Calculations on the tetragonal CdSnAs2(110)/cubic ZnTe(110) heterojunction with r2SCAN+rVV10 (remark: not checked against measurements) yield a valence offset (film less substrate) of 0.05 eV and a conduction offset (film less substrate) of -1.53 eV.
With r2SCAN+rVV10 with HSE06 band edges, we obtain for the α-CaF2(111)/rhombohedral GeTe(11-20) heterojunction a valence offset (film less substrate) of -5.50 eV and a conduction offset (film less substrate) of 3.29 eV.
Calculations on the rhombohedral GeSb2Te4(0001)/orthorhombic Ag2BaSnSe4(010) heterojunction with r2SCAN+rVV10 with HSE06 band edges yield a valence offset (film less substrate) of 0.37 eV.
With r2SCAN+rVV10 with HSE06 band edges, we obtain for the rhombohedral KSmS2(0001)/trigonal MgBr2(0001) heterojunction (remark: 4f levels left out) a valence offset (film less substrate) of 5.29 eV and a conduction offset (film less substrate) of 2.92 eV.
Calculations on the monoclinic NdS2(100)/tetragonal CaHI(001) heterojunction with r2SCAN+rVV10 with HSE06 band edges (remark: 4f levels left out) yield a valence offset (film less substrate) of 1.26 eV and a conduction offset (film less substrate) of -1.64 eV.
Calculations on Cmc21 Ge2ON2(110) on Cm InGa3N4(010) [wurtzite (11-20)] with r2SCAN+rVV10 with HSE06 band edges yield a valence offset (film less substrate) of -1.48 eV and a conduction offset (film less substrate) of 0.79 eV.
With r2SCAN+rVV10 with HSE06 band edges, we obtain for the cubic Gd3Ga5O12(110)/cubic BaZrO3(110) heterojunction (remark: 4f levels left out) a valence offset (film less substrate) of -0.36 eV and a conduction offset (film less substrate) of 0.16 eV.
With r2SCAN+rVV10 with HSE06 band edges, we obtain for the monoclinic ScNbO4(11-1)/monoclinic HfO2(11-1) heterojunction a valence offset (film less substrate) of -0.47 eV and a conduction offset (film less substrate) of -1.00 eV.